monoclinic AlAs5GaIn2Sb in Cm by r²SCAN -> minimum first-shell coordination distance d_min of Al 2.440 Å, maximum first-shell Al–neighbour separation r_max 2.516 Å
orthorhombic CN2Ta2W in Amm2 by HISS+SOC -> mean density of states in a window of roughly ±0.2 eV centred on E_F 0.034 states/eV per atom
tetragonal CuIn4Ni in P4/mmm, same cell size and shape as NiAgIn4 by GGA-PBEsol -> ρ(300 K) 7 micro-ohm cm
monoclinic CS2 in C2/c by r2SCAN+D3(BJ) -> average volume per atom 26 Å³ per atom
rhombohedral AsB3In2P4 in R3m by r²SCAN -> E_form -0.1 eV/atom
trigonal BrO6PtRb in P312 by SevenNet-0 (machine-learned potential) -> lowest q = 0 optical phonon frequency ν_opt (minus sign if imaginary) 60.43 1/cm
orthorhombic O3W in Pbcm, uniaxial [100] strain of -1.5% by r²SCAN -> calculated bandgap 1.7 eV [experiment: unstrained O3W (P21/c): band gap 2.76 eV]
ScAu2Sn in P4/mmm by r²SCAN -> ρ(300 K) 21 micro-ohm cm